Computed values

We ran derived from the RPA on formation and cohesion (on r2SCAN's orbitals) on Zr3Se4 (Cmmm) and found that its heat of formation per weight by the RPA is 1.669 kJ/g.